First-principles data

Q: What does r2SCAN meta-GGA give for an O atom (bonded to 1 In and 2 Ga; 3.10 Å from the defect) at interstitial H (charge -1; as H on metal; nearest metals In at 1.7 Å, Ga at 3.1 Å, Ga at 3.5 Å, Zn at 3.7 Å and Ga at 3.7 Å) in amorphous InGaZnO4 of low density (5.24 g/cm³) (remark: not checked against measurements; a learned potential made the glass; usually not the lowest form at this charge; without the cell's charged background, about 0.2 eV higher per unit of positive charge; with the core hole its sign may differ)?
A: The initial-state O 1s binding-energy shift (relative to its element's mean in the defect-free film) is 0.49 eV and the initial-state O 1s binding-energy shift (relative to the same atom without the defect) is 0.19 eV.

Q: What does r2SCAN meta-GGA give for an O atom (bonded to 3 In and 1 Zn; 3.31 Å from the defect) at an O vacancy holding one H (charge -1; as H on metal; the missing O was bonded to 3 In and 1 Zn; nearest metals Zn at 1.8 Å, In at 2.2 Å, In at 2.7 Å, In at 2.8 Å and In at 3.4 Å) in In-Ga-Zn oxide (amorphous, 2:1:1 metal atomic ratio) (remark: not checked against measurements; a learned potential made the glass; it may ionize in a larger cell; metals trap two of the electrons, and in HSE06 such forms are almost never as stable as charge +1; without the cell's charged background, about 0.2 eV higher per unit of positive charge; with the core hole its sign may differ)?
A: The initial-state O 1s binding-energy shift (relative to its element's mean in the defect-free film) is -0.10 eV and the initial-state O 1s binding-energy shift (relative to the same atom without the defect) is 0.03 eV.

Task: estimate the r2SCAN meta-GGA result for an O atom (bonded to 1 In and 2 Ga; 3.62 Å from the defect) at interstitial H (charge +1; as a hydroxyl; nearest metals Ga at 2.3 Å, Ga at 2.4 Å, Ga at 2.5 Å, In at 3.1 Å and In at 3.2 Å) in amorphous In-Ga oxide (In:Ga = 1:5) (remark: not checked against measurements; a learned potential made the glass; without the cell's charged background, about 0.2 eV higher per unit of positive charge; with the core hole its sign may differ).
Answer: initial-state O 1s binding-energy shift (relative to its element's mean in the defect-free film) 0.21 eV and initial-state O 1s binding-energy shift (relative to the same atom without the defect) 0.13 eV

Task: estimate the r2SCAN meta-GGA result for an O atom (bonded to 4 In and 1 Zn; 3.00 Å from the defect) at an O vacancy (charge 0; the missing O was bonded to 2 In and 2 Zn; nearest metals In at 1.7 Å, Zn at 2.1 Å, In at 2.2 Å, Zn at 2.6 Å and Ga at 3.2 Å) in In-Ga-Zn oxide (amorphous, 3:1:1 metal atomic ratio) (remark: not checked against measurements; a learned potential made the glass; with the core hole its sign may differ).
Answer: initial-state O 1s binding-energy shift (relative to its element's mean in the defect-free film) -0.39 eV and initial-state O 1s binding-energy shift (relative to the same atom without the defect) 0.15 eV

Q: What does r2SCAN meta-GGA give for an O atom (bonded to 2 Ga and 1 Zn; 2.65 Å from the defect) at interstitial H (charge -1; as a hydroxyl; nearest metals Ga at 2.5 Å, Zn at 2.6 Å, Zn at 2.6 Å, In at 2.6 Å and Zn at 2.7 Å) in In-Ga-Zn oxide (amorphous, 1:1:4 metal atomic ratio) (remark: not checked against measurements; a learned potential made the glass; it may ionize in a larger cell; metals trap two of the electrons, and in HSE06 such forms are almost never as stable as charge +1; without the cell's charged background, about 0.2 eV higher per unit of positive charge; with the core hole its sign may differ)?
A: The initial-state O 1s binding-energy shift (relative to its element's mean in the defect-free film) is 0.15 eV and the initial-state O 1s binding-energy shift (relative to the same atom without the defect) is -0.38 eV.

Q: What does r2SCAN meta-GGA give for an O atom (bonded to 1 In and 3 Zn; 2.98 Å from the defect) at an O vacancy (charge 0; the missing O was bonded to 1 In, 1 Ga and 2 Zn; nearest metals Zn at 1.5 Å, Ga at 1.7 Å, In at 1.9 Å, Zn at 2.6 Å and Zn at 3.6 Å) in In-Ga-Zn oxide (amorphous, 2:1:2 metal atomic ratio) (remark: not checked against measurements; a learned potential made the glass; with the core hole its sign may differ)?
A: The initial-state O 1s binding-energy shift (relative to its element's mean in the defect-free film) is -0.30 eV and the initial-state O 1s binding-energy shift (relative to the same atom without the defect) is -0.01 eV.

Task: estimate the r2SCAN meta-GGA result for an O atom (bonded to 4 In; 2.40 Å from the defect) at interstitial H (charge +1; as a hydroxyl; nearest metals In at 2.6 Å, In at 2.6 Å, Ga at 2.8 Å, In at 2.8 Å and In at 3.2 Å) in amorphous In-Ga oxide (In:Ga = 3:1) (remark: not checked against measurements; a learned potential made the glass; includes a lasting rearrangement of the glass; without the cell's charged background, about 0.2 eV higher per unit of positive charge; with the core hole its sign may differ).
Answer: initial-state O 1s binding-energy shift (relative to its element's mean in the defect-free film) 0.20 eV and initial-state O 1s binding-energy shift (relative to the same atom without the defect) -0.16 eV

Task: estimate the r2SCAN meta-GGA result for an O atom (bonded to 4 In; 2.74 Å from the defect) (the higher in shift of 2 such) at an O vacancy holding one H (charge +1; as H on metal; the missing O was bonded to 4 In; nearest metals In at 2.2 Å, In at 2.2 Å, In at 2.3 Å, In at 2.3 Å and In at 3.4 Å) in In-Ga-Zn oxide (amorphous, 10:1:1 metal atomic ratio) (remark: not checked against measurements; a learned potential made the glass; without the cell's charged background, about 0.2 eV higher per unit of positive charge; with the core hole its sign may differ).
Answer: initial-state O 1s binding-energy shift (relative to its element's mean in the defect-free film) 0.37 eV and initial-state O 1s binding-energy shift (relative to the same atom without the defect) 0.09 eV

Task: estimate the r2SCAN meta-GGA result for an O atom (bonded to 2 In and 1 Zn; 3.79 Å from the defect) at an O vacancy holding one H (charge -1; as H on metal; the missing O was bonded to 1 In and 2 Zn; nearest metals Zn at 1.9 Å, Zn at 2.3 Å, Zn at 2.9 Å, In at 2.9 Å and Zn at 3.3 Å) in amorphous In-Ga-Zn oxide (In:Ga:Zn = 1:1:2) (remark: not checked against measurements; a learned potential made the glass; it may ionize in a larger cell; metals trap two of the electrons, and in HSE06 such forms are almost never as stable as charge +1; includes a lasting rearrangement of the glass; without the cell's charged background, about 0.2 eV higher per unit of positive charge; with the core hole its sign may differ).
Answer: initial-state O 1s binding-energy shift (relative to its element's mean in the defect-free film) -0.64 eV and initial-state O 1s binding-energy shift (relative to the same atom without the defect) -0.20 eV

Q: What does r2SCAN meta-GGA give for an O atom (bonded to 2 In and 1 Zn; 3.17 Å from the defect) at an O vacancy (charge +2; the missing O was bonded to 1 Ga and 3 Zn; nearest metals Zn at 2.2 Å, Ga at 2.5 Å, Zn at 2.6 Å, Zn at 2.7 Å and Zn at 3.4 Å) in In-Ga-Zn oxide (amorphous, 1:3:6 metal atomic ratio) (remark: not checked against measurements; a learned potential made the glass; without the cell's charged background, about 0.2 eV higher per unit of positive charge; with the core hole its sign may differ)?
A: The initial-state O 1s binding-energy shift (relative to its element's mean in the defect-free film) is 0.22 eV and the initial-state O 1s binding-energy shift (relative to the same atom without the defect) is 0.43 eV.

Q: What does r2SCAN meta-GGA give for an O atom (bonded to 1 In, 1 Ga and 2 Zn; 3.07 Å from the defect) at interstitial H (charge -1; as a hydroxyl; nearest metals Ga at 2.5 Å, Zn at 2.7 Å, In at 2.7 Å, Zn at 3.1 Å and In at 3.2 Å) in In-Ga-Zn oxide (amorphous, 4:1:1 metal atomic ratio) (remark: not checked against measurements; a learned potential made the glass; it may ionize in a larger cell; metals trap two of the electrons, and in HSE06 such forms are almost never as stable as charge +1; without the cell's charged background, about 0.2 eV higher per unit of positive charge; with the core hole its sign may differ)?
A: The initial-state O 1s binding-energy shift (relative to its element's mean in the defect-free film) is 0.23 eV and the initial-state O 1s binding-energy shift (relative to the same atom without the defect) is -0.06 eV.

Task: estimate the r2SCAN meta-GGA result for an O atom (neighbours Ga at 1.84 Å (which has 4 O), Zn at 1.87 Å (4 O), Zn at 1.99 Å (4 O); 2.63 Å from the defect) at an O vacancy (charge +2; the missing O was bonded to 1 Ga and 2 Zn; nearest metals Zn at 2.1 Å, Ga at 2.5 Å, Zn at 2.5 Å, Ga at 2.6 Å and Ga at 3.7 Å) in amorphous Ga-Zn-O with Ga:Zn = 1:2 (remark: not checked against measurements; a learned potential made the glass; without the cell's charged background, about 0.2 eV higher per unit of positive charge; with the core hole its sign may differ).
Answer: initial-state O 1s binding-energy shift (relative to its element's mean in the defect-free film) 0.25 eV and initial-state O 1s binding-energy shift (relative to the same atom without the defect) 0.57 eV

Task: estimate the r2SCAN meta-GGA result for an O atom (bonded to 1 In and 2 Ga; 2.83 Å from the defect) at an O vacancy holding one H (charge +1; as H on metal; the missing O was bonded to 1 In, 2 Ga and 1 Zn; nearest metals Ga at 1.8 Å, In at 2.0 Å, Ga at 2.5 Å, Zn at 2.6 Å and Ga at 3.7 Å) in amorphous In-Ga-Zn oxide (In:Ga:Zn = 1:2:1) (remark: not checked against measurements; a learned potential made the glass; without the cell's charged background, about 0.2 eV higher per unit of positive charge; with the core hole its sign may differ).
Answer: initial-state O 1s binding-energy shift (relative to its element's mean in the defect-free film) -0.23 eV and initial-state O 1s binding-energy shift (relative to the same atom without the defect) 0.12 eV

Task: estimate the r2SCAN meta-GGA result for an O atom (bonded to 1 Ga and 3 Zn; 3.87 Å from the defect) at an O vacancy (charge +2; the missing O was bonded to 1 In, 1 Ga and 2 Zn; nearest metals Zn at 2.0 Å, Ga at 2.1 Å, In at 2.3 Å, Zn at 2.8 Å and Zn at 3.0 Å) in In-Ga-Zn oxide (amorphous, 5:1:6 metal atomic ratio) (remark: not checked against measurements; a learned potential made the glass; without the cell's charged background, about 0.2 eV higher per unit of positive charge; with the core hole its sign may differ).
Answer: initial-state O 1s binding-energy shift (relative to its element's mean in the defect-free film) 0.43 eV and initial-state O 1s binding-energy shift (relative to the same atom without the defect) 0.15 eV

Task: estimate the r2SCAN meta-GGA result for an O atom (bonded to 1 In, 2 Ga and 1 Zn; 2.49 Å from the defect) at an O vacancy holding one H (charge +1; as H on metal; the missing O was bonded to 1 In and 2 Ga; nearest metals Ga at 1.8 Å, In at 2.2 Å, Ga at 2.9 Å, Ga at 3.4 Å and Ga at 3.6 Å) in amorphous In-Ga-Zn oxide (In:Ga:Zn = 2:3:1) (remark: not checked against measurements; a learned potential made the glass; includes a lasting rearrangement of the glass; without the cell's charged background, about 0.2 eV higher per unit of positive charge; with the core hole its sign may differ).
Answer: initial-state O 1s binding-energy shift (relative to its element's mean in the defect-free film) 0.38 eV and initial-state O 1s binding-energy shift (relative to the same atom without the defect) -0.01 eV

Task: estimate the r2SCAN meta-GGA result for an O atom (bonded to 2 In and 1 Zn; 3.81 Å from the defect) at an O vacancy (charge +2; the missing O was bonded to 2 In and 2 Zn; nearest metals Zn at 2.1 Å, In at 2.4 Å, In at 2.5 Å, Zn at 2.5 Å and In at 3.2 Å) in In-Ga-Zn oxide (amorphous, 3:1:2 metal atomic ratio) (remark: not checked against measurements; a learned potential made the glass; without the cell's charged background, about 0.2 eV higher per unit of positive charge; with the core hole its sign may differ).
Answer: initial-state O 1s binding-energy shift (relative to its element's mean in the defect-free film) -0.10 eV and initial-state O 1s binding-energy shift (relative to the same atom without the defect) 0.01 eV